compound; symmetry; method; result
Ba3Sc2IrO9; P-3m1; hybrid DFT (HSE06); theoretical E_g 2.0 eV
alpha-WB; -; DFT (r2SCAN); net magnetic moment μ 0.0 μB per atom
Fe4Co3Ni; Im-3m; DFT (r2SCAN); "crystallographic density D_x 8.35 g/cm^3; E_compound − E_competing phases 43 meV/atom; cohesive energy (E_coh) 4.83 eV atom⁻¹; density of states at the Fermi level 0.77 per eV per atom"
ordered K0.5Na1.5CaSiS4; P2; hybrid DFT (HSE06); mean atomic volume 23 Å³/atom